DFT results

DFT (PBEsol) run on rhombohedral SnHfGe2 in R3m finished: E_form = -0.07 eV per atom
rev-vdW-DF2 run on orthorhombic WSeTe in Pnma finished: energy relative to the Pnnm ordering = 5.297 meV per atom